Computed values

low-density amorphous InGaZnO₄ (4.75 g/cm³), Ga atom (bonded to 4 O; 2.59 Å from the defect) at interstitial H (charge -1; as a hydroxyl; nearest metals Ga at 2.6 Å, In at 2.9 Å, In at 3.0 Å, Ga at 3.8 Å and Zn at 3.8 Å) / r²SCAN (remark: not checked against measurements; a learned potential made the glass; metals trap two of the electrons, and in HSE06 such forms are almost never as stable as charge +1; without the cell's charged background, about 0.2 eV higher per unit of positive charge; with the core hole its sign may differ) / initial-state ΔBE(Ga 1s) vs. the Ga mean in the defect-free film 0.55 eV / initial-state gallium 1s core-electron binding energy minus that of the same atom without the defect -0.11 eV